When Pt6 cluster adsorbed on clean ZrN(100) (lowest-energy structure found, unreacted with the surface) is calculated with RPBE (remark: the same calculation in r2SCAN+rVV10 missed its lab check; a larger cell may hold a lower, longer shape), the binding energy per atom relative to isolated adatoms (positive = bound) is 0.33 eV, the single-atom removal energy, referenced to an isolated adatom on the surface is 0.63 eV, the excess energy per atom relative to the bulk metal is 0.12 eV, the mean adsorption energy per atom relative to free atoms (positive = exothermic) is 4.71 eV, the dissociation energy into adsorbed 4-atom and 2-atom clusters is 0.86 eV and the dissociation energy into adsorbed 3-atom and 3-atom clusters is 0.71 eV.
We ran DFT-r2SCAN on an In atom (neighbours O at 2.08, 2.19, 2.21, 2.22 and 2.42 Å; nearest metal Zn at 2.95 Å; 2.14 Å from the defect) with the most spin in its sphere at an O vacancy (charge +1; the missing O was bonded to 1 In and 3 Zn; nearest metals Zn at 1.9 Å, Zn at 2.1 Å, In at 2.1 Å, Zn at 2.5 Å and Ga at 3.3 Å) in non-crystalline InGaZnO₄ (remark: a learned potential made the glass; it may ionize in a larger cell; this form is never the stable one in HSE06) and found that its s-orbital spin population in the atom's PAW sphere is 0.074 electrons, its p component of the local spin magnetization in the PAW sphere is 0.039 electrons and its d contribution to the atomic spin moment inside the PAW sphere is 0.006 electrons.
We ran rev-vdW-DF2 on ScZn2 (P63/mmc) (remark: not checked against measurements) and found that its ΔHf is -0.4 eV atom⁻¹.
When the gas-phase dissociation WMe6⁺ (rearranged) → WMe5⁺ + CH3 is calculated with ωB97M-V//ωB97X-D3(BJ) (remark: not checked against measurements), the dissociation energy at 0 K is 2.23 eV.
When one Rh atom on free-standing monolayer h-BN with a divacancy is calculated with RPBE on r²SCAN+rVV10 geometries (remark: not checked against measurements; leaving the opening costs more), the cross-layer diffusion barrier starting at the landing site is 0.80 eV.
When the etch step (*Si)2(*SiH)SiH + HCl(g) → (*Si)2SiHCl + *SiH2 (HCl breaking the Si-Si dimer bond; doped with P; P in place of a subsurface Si, two bonds from the site) on Si(100)-(2×1), with one H on each dimer atom (1.18 nm² cell) is calculated with r²SCAN+rVV10 (remark: this method missed its lab check on barriers; a state is metallic, and so sensitive to the k-mesh; for very heavy doping, and the dopant's effect is uncertain by about 0.1 eV), the E(TS) − E(adsorbed reactants) is 1.25 eV, the E(TS) − E(separated reactants) is 1.10 eV, the backward barrier is 1.88 eV and the overall activation energy (maximum energy increase from any state to any subsequent state) is 1.25 eV.
We ran RPBE//rev-vdW-DF2 on HCHO(ads) → CH₂(ads) + O(ads) on NiAl(110) with mixed Al/Ni termination (remark: not checked against measurements) and found that its energy of reaction with all species adsorbed separately is -0.33 eV.
We ran DD-RSH-CAM on an interstitial Mg atom (Mgᵢ) in ordered Sc₀.₁₂₅Al₀.₈₇₅N (Cm, No. 8) (alloy with ordered site occupancies) (remark: a lower state may be missing; the carriers may be the host's own; this method missed its lab check) and found that its charge-state transition level (+2/+1) referenced to the VBM is 5.21 eV and its charge-state transition level (+2/+1) under the CBM is 0.81 eV.
We ran r²SCAN ΔSCF on r²SCAN+rVV10 geometries on a C atom (bonded to 2 H, C and Al; C-C 1.53 Å, C-Al 1.97 Å; one of 2 alike) of intact adsorbed AlEt3 on trimethylsilylated α-cristobalite SiO₂(101) (2.4 OSiMe3/nm², 2.4 OH/nm²) (surface coverage 0.61 nm⁻²) (remark: not checked against measurements; one of several forms of this termination) and found that its C 1s binding energy shift relative to C bonded to 2 H, C and Al in gas-phase triethylaluminum is -1.84 eV, its initial-state part of the C 1s shift (relative to C bonded to 2 H, C and Al in gaseous AlEt3) is -0.99 eV and its final-state (screening) part of the C 1s shift (relative to C bonded to 2 H, C and Al in gaseous AlEt3) is -0.85 eV.
When a-InGaZnO (In:Ga:Zn = 1:3:2) with one O atom replaced by N (threefold O site in the pristine host, with Ga at 1.85 Å and In at 2.09 and 2.09 Å) is calculated with DFT-HSE06 (remark: a learned potential made the glass; not checked against measurements, and a related check on crystals missed; one site in one model), the V_O filling energy per ½N₂ (charge 0 vacant, -1 occupied, εF at the CBM, negative if energy is released) is 0.51 eV and the V_O filling energy per ½N₂ (charge +2 vacant, -1 occupied, εF at the CBM, negative if energy is released) is 0.30 eV.
When an intermediate formed when Ga(C₂H₅)₃ undergoes gas-phase ligand exchange with BH₃ to yield GaH(C₂H₅)₂ and BH₂CH₂CH₃ (S = 0, new bonds formed and old bonds not yet broken) is calculated with r²SCAN-D4//ωB97X-D3(BJ) (remark: not checked against measurements), the enthalpy at 298 K with respect to the infinitely separated reactants is -133.5 kJ/mol.
When the reaction Mo(CH2CHCH2)4(g) + 12 HCOOH(g) → Mo(s) + 24 CO(g) + 22 H2(g) is calculated with optB88-vdW//rev-vdW-DF2 (remark: this method missed its lab check, putting depositions too far uphill), the electronic energy of reaction is 27.06 eV, the reaction free energy ΔG(T = 200 °C, pi = 1 bar for each gas) is -0.41 eV, the reaction free energy ΔG(T = 300 °C, pi = 1 bar for each gas) is -4.97 eV and the reaction free energy ΔG(T = 400 °C, pi = 1 bar for each gas) is -9.56 eV.
When anatase TiO₂ co-doped with 1 Pb on Ti and 2 F on O sites per 8 formula units (lowest-energy configuration found, relaxed to zero stress, space group P4̄2m, parent anatase axes with a ≤ b) is calculated with DFT-PBEsol (remark: not checked against measurements), the cell parameter a is 3.789 angstrom, the b lattice parameter is 3.789 angstrom, the lattice parameter c is 10.548 angstrom and the formula-unit volume is 37.86 Å3.
We ran ωB97X-D3(BJ) on gaseous PdF3⁻ (singlet, anion of: palladium trifluoride) and found that its shortest centre–ligand Pd–F bond distance is 1.925 angstrom, its longest center-to-ligand Pd–F distance is 1.942 angstrom, its min ∠F-Pd-F is 96 degrees and its widest angle at palladium between two Pd–F bonds is 169 degrees.
When Ti-site Al (Al_Ti) in rutile TiO₂ (P4₂/mnm, No. 136) (charge +1, spin 1, about Cs symmetry, nucleus: O with 3 Ti at 1.95 to 1.96 Å, 2.73 Å from the atom with the most spin, mean of 4 alike) is calculated with r²SCAN on HSE06 geometries, the CQ(¹⁷O) is 1.38 MHz and the atomic spin population (Voronoi partitioning) is 0.027 electrons.
When Pca2_1 Hf₀.₅Zr₀.₅O₂:(Y,Ce) with 6.25% Y and 3.12% Ce on the cation sublattice and 1.56% charge-compensating V_O on the O sublattice (fully relaxed Zr₁₅Hf₁₄Y₂CeO₆₃ supercell, one special quasi-random structure) is calculated with DFT (LDA), the mean static dielectric constant at fixed strain is 23.8, the static k value along the long a-axis at fixed strain is 20.7, the b-axis static k value at fixed strain is 25.1 and the static dielectric constant parallel to the polarization axis c at constant strain is 25.6.